Simulation summary

Al₂Ga₂NP₃ (Cm) by GGA-PBEsol → average volume per atom 17 Å3/atom
NiCaPN (100) surface (P4/nmm), 5.4 Å thick by GGA-PBEsol → N(E) within ~0.2 eV of EF 0.329 states/eV per atom
rock-salt InN (Fm-3m), neutral interstitial Co, supercell of 32 atoms by r2SCAN+rVV10 (remark: doubtful: the moment doesn't fit the electron count, so bands are partly filled on this k-mesh) → calculated HOMO-LUMO gap 0.000 eV
In (I4/mmm), Au substituting for In, 1 in 32 by HISS → N(E) within ~0.4 eV of EF 0.373 states/eV per atom
V₃B₃C (001) surface (Cmcm), 5.9 Å thick by optB88-vdW (remark: doubtful: it includes the strain energy of another functional's geometry) → surface energy per unit area 3.7 J/m2
Al₃PAs₂ (100) surface (C2), 11.9 Å thick by r²SCAN → ionisation energy 5.7 eV
V₃Ru₄Zn intermetallic (R-3m), (11-20) surface plane, 6.3 Å thick by HSE → calculated electronic band gap 0.0 eV
cesium vanadium selenide CsVSe₂ (C2/c), (001) surface plane, 5.3 Å thick by r2SCAN+rVV10 → E_vac − E_CBM 3.6 eV